First-principles data

cubic Tl<sub>2</sub>MgZnH<sub>6</sub> (#225) by PET-OMat-S (machine-learned potential) → bulk modulus K 44 GPa
tetragonal Au<sub>4</sub>Al<sub>5</sub>Ga<sub>3</sub> (#111), P-42m site ordering, fraction of unlike pairs = 58% by PBEsol → average DOS within approximately ±0.4 eV of the Fermi level 0.331 states/eV per atom
orthorhombic TaWMo<sub>2</sub>P<sub>4</sub> (#25) by PET-OMat-S (machine-learned potential) → formation energy from the elements -0.66 eV per atom
orthorhombic VNbO<sub>4</sub> (#65) by r2SCAN (remark: doubtful: the cells may be in different spin or electronic states, so their differences needn't come from the stated change) → average DOS within approximately ±0.2 eV of the Fermi level 0.234 states/eV per atom, spin polarisation near the Fermi level 92.19 %
hexagonal cesium titanium trichloride (#194) by PBE → average DOS within approximately ±0.2 eV of the Fermi level 0.509 states/eV per atom, spin polarisation near the Fermi level 87.04 %
orthorhombic SnSi<sub>3</sub> (#42), -0.75% isotropic strain within the (010) plane by PBEsol → unit cell dimension a 3.991 angstrom, length of lattice vector b 9.679 angstrom, length of lattice vector c 10.08 angstrom, theoretical density 3.461 g/cc, mean NN distance 2.410 angstrom, minimum first-shell coordination distance d<sub>min</sub> of Sn 2.537 angstrom
trigonal La<sub>2</sub>YLuO<sub>6</sub> (#156), at 6 GPa by WC → calculated band-gap energy 3.33 eV
rhombohedral Li<sub>2</sub>SbNbO<sub>6</sub> (#148) by PBE → lowest zone-center optical phonon frequency (negative if imaginary) 105.3 cm-1
monoclinic SnSi<sub>7</sub>Ge<sub>8</sub> (#8), +1.2% isotropic strain within the (100) plane by PBE → largest Ge–ligand distance in the first coordination shell 2.660 angstrom, lattice strain Δd/d<sub>0</sub> of the (100) planes -0.417 %
orthorhombic PtCuSn<sub>2</sub> (#58) by PBE → largest Pt–ligand distance in the first coordination shell 2.768 angstrom
tetragonal YScN<sub>2</sub> (#123), applied [001]–[110] shear of +1.8% by WC → lowest zone-center optical phonon frequency (negative if imaginary) -157.4 cm-1
BeSc2P2S (P-6m2) by PBE → volume per atom 21.3 Å³ per atom
monoclinic SnGeO<sub>4</sub> (#14), -0.5% isotropic strain within the (001) plane by PET-MAD-S 1.6 (machine-learned potential) → energy relative to the unstrained structure 0.613 meV atom⁻¹, mean in-plane normal stress in the tension-positive convention -1.863 GPa
hexagonal molybdenum sulfide selenide (#187) by PBE+D3(BJ) → formation energy from the elements -0.83 eV per atom
tetragonal Nb<sub>2</sub>CN (#129), uniaxially strained by -1.6% along [001] by PBE → volume per atom 10.9 Å³ per atom
corundum-type indium oxide, +2% isotropic strain within the (0001) plane by HSE06@PBE → calculated band-gap energy 2.15 eV [expt.: unstrained In2O3 (corundum type, R-3c): band gap = 3.0 eV (approximate)]
orthorhombic B<sub>2</sub>NP (#25), at 1.5 GPa by rev-vdW-DF2 → unit cell dimension a 2.825 angstrom, length of lattice vector b 6.713 angstrom, length of lattice vector c 5.043 angstrom, theoretical density 2.313 g/cc, mean NN distance 1.561 angstrom, minimum first-shell coordination distance d<sub>min</sub> of B 1.456 angstrom
monoclinic PdNi<sub>3</sub>Si<sub>4</sub> (#6) by r2SCAN → average DOS within approximately ±0.2 eV of the Fermi level 0.296 states/eV per atom
germanium selenide, sheet, strained +2% along both in-plane axes by HSEsol → conduction band minimum below the vacuum level 3.43 eV
tetragonal CoPb<sub>3</sub>Sb (#136) by PBE → volume per atom 25.9 Å³ per atom
magnesium oxide, +2.4% isotropic strain within the (001) plane by GLLB-SC → electron effective mass m* 0.40 m₀
trigonal Mg<sub>2</sub>STe (#156), +1% isotropic strain within the (0001) plane by PBEsol → lattice strain Δd/d<sub>0</sub> of the (0001) planes -1.155 %
SrCl2 (Pnnm) by SevenNet-0 (machine-learned potential) (remark: doubtful) → lowest zone-center optical phonon frequency (negative if imaginary) 45.18 cm-1
alpha-magnesium bismuthide (#164) by PBEsol (remark: without LO-TO splitting) → highest optical phonon frequency at Γ 231 cm-1
Cu6SbAsSe8 (Amm2) by optB88-vdW → average DOS within approximately ±0.4 eV of the Fermi level 0.494 states/eV per atom
tetragonal Ga<sub>3</sub>PSb<sub>2</sub> (#119) by PBEsol (remark: doubtful: the gap is so narrow that the bands may be crossed or inverted) → calculated band-gap energy 0.06 eV
trigonal SiGe (#156), uniaxially strained by +2% along [0001] by PBEsol → lowest zone-center optical phonon frequency (negative if imaginary) 64.43 cm-1
trigonal Y<sub>3</sub>Sc<sub>2</sub>GaN<sub>6</sub> (#156) by HSE06 → calculated lowest direct band-gap energy E<sub>dir</sub> 2.070 eV
rhombohedral LiBiCl<sub>6</sub> (#148), uniaxially strained by +2% along [0001] by PBEsol (remark: without LO-TO splitting) → highest optical phonon frequency at Γ 266 cm-1
NbRuAgAl (F-43m) by PET-OMAD-S (machine-learned potential) → volume per atom 15.5 Å³ per atom
trigonal AgPd<sub>2</sub>AuIn<sub>2</sub> (#156) by MACE-MPA-0 (machine-learned potential) → single-crystal elastic constant C11 154.6 GPa, single-crystal elastic constant C12 97.53 GPa, single-crystal elastic constant C13 71.17 GPa, single-crystal elastic constant C33 160.9 GPa, single-crystal elastic constant C44 15.27 GPa
Mo3ReS4Se4 (Pm) by PBE+D3(BJ) → average DOS within approximately ±0.4 eV of the Fermi level 0.241 states/eV per atom